DFT results

compound & case & functional & remark & molecular ΔE_ads (negative for binding) [eV] \\
\hline
amorphous Al2O3 with 7.2 OH per nm² & tricarbonyl(cycloheptatriene)molybdenum adsorbed on a full inhibitor layer of aniline (bound by aniline + OH* → C6H6N* + H2O; 4.5 per nm²), 1.11 nm² cell & HSE06-D3(BJ)//r²SCAN+rVV10 & not checked against measurements; one patch of a glass that a learned potential made; the slab has a lower form & -0.63 \\
amorphous SiO2 with 4.1 OH per nm² & imidazole adsorbed, 1.45 nm² cell & HSE06-D3(BJ)//r²SCAN+rVV10 & not checked against measurements; one patch of a glass that a learned potential made; the slab has a lower form & -1.36 \\